Calculated properties

With r2SCAN+rVV10, we obtain for a vacuum-separated HfO$_2$ (110) slab containing 8 cation planes and constructed from the cubic structure (space group Fm-3m) (with 2 H2O taken up on each face per 36 Å² cell) (remark: not checked against measurements; the film left that phase as it relaxed, and what it became depends on the search) a cation interlayer distance d_1,2, counted from the surface and averaged over the two sides of the slab of 1.494 angstrom, a cation interlayer distance d_2,3, counted from the surface and averaged over the two sides of the slab of 2.095 angstrom, a cation interlayer distance d_3,4, counted from the surface and averaged over the two sides of the slab of 1.572 angstrom and a cation interlayer distance d_4,5, counted from the surface and averaged over the two sides of the slab of 2.060 angstrom.
With r2SCAN+rVV10, we obtain for a freestanding (111)-oriented Hf$_{0.5}$Zr$_{0.5}$O$_2$ thin film 5 cation layers thick, cut from the ferroelectric orthorhombic Pca2_1 phase (polar axis c, Hf and Zr in alternate planes, with 1 × (F⁻ added on the positive face and H⁺ added on the negative face) per 45 Å² cell) (remark: not checked against measurements) a distance between cation planes 1 and 2, counting from the positively polarised side of 2.955 angstrom, a distance between cation planes 2 and 3, counting from the positively polarised side of 2.943 angstrom, a distance between cation planes 3 and 4, counting from the positively polarised side of 2.951 angstrom and a distance between cation planes 4 and 5, counting from the positively polarised side of 2.937 angstrom.
Calculations on a free-standing (112) slab of tetragonal (P42/nmc) ZrO$_2$ with 8 cation layers (indexed on a 3.6 × 3.6 × 5.2 Å cell, with 2 H2O taken up on each face per 37 Å² cell) with r2SCAN+rVV10 (remark: not checked against measurements; it may have no barrier to the lower form; only metastable) yield a cation interlayer distance d_1,2, counted from the surface and averaged over the two sides of the slab of 1.721 angstrom, a cation interlayer distance d_2,3, counted from the surface and averaged over the two sides of the slab of 1.879 angstrom, a cation interlayer distance d_3,4, counted from the surface and averaged over the two sides of the slab of 1.813 angstrom and a cation interlayer distance d_4,5, counted from the surface and averaged over the two sides of the slab of 1.826 angstrom.
With r2SCAN+rVV10, we obtain for a wurtzite ZnO (0001) slab model (space group P63mc, 4 cation layers, no substrate) (2×2 cell, with 1 × (O²⁻ added on the positive face and O²⁻ taken off on the negative face) per 36 Å² cell) (remark: not checked against measurements) a distance between cation planes 1 and 2, counting from the positively polarised side of 2.604 angstrom, a distance between cation planes 2 and 3, counting from the positively polarised side of 2.600 angstrom and a distance between cation planes 3 and 4, counting from the positively polarised side of 2.608 angstrom.
With r2SCAN+rVV10, we obtain for a β-Ga$_2$O$_3$(010) slab in vacuum (10 cation layers, bulk space group C2/m) (indexed on a 12.2 × 3.0 × 5.8 Å cell, bare) (remark: not checked against measurements) a cation interlayer distance d_1,2, counted from the surface and averaged over the two sides of the slab of 1.739 angstrom, a cation interlayer distance d_2,3, counted from the surface and averaged over the two sides of the slab of 1.472 angstrom, a cation interlayer distance d_3,4, counted from the surface and averaged over the two sides of the slab of 1.553 angstrom, a cation interlayer distance d_4,5, counted from the surface and averaged over the two sides of the slab of 1.501 angstrom and a cation interlayer distance d_5,6, counted from the surface and averaged over the two sides of the slab of 1.536 angstrom.